Computed values

- gas-phase reaction HF + SiH(NH2)3 → H2 + SiF(NH2)3, second reactant: a molecular model of a hydride on nitride; surface modeled: silicon nitride: transition-state theory with Eckart tunneling on r²SCAN-D4//ωB97X-D3(BJ) (remark: not checked against measurements) log10 of the rate constant in cm³ molecule⁻¹ s⁻¹ (100 °C, high-pressure limit) -22.3, log10 of the rate constant in cm³ molecule⁻¹ s⁻¹ (200 °C, high-pressure limit) -20.5, log10 of the rate constant in cm³ molecule⁻¹ s⁻¹ (300 °C, high-pressure limit) -19.3, log10 of the rate constant in cm³ molecule⁻¹ s⁻¹ (400 °C, high-pressure limit) -18.4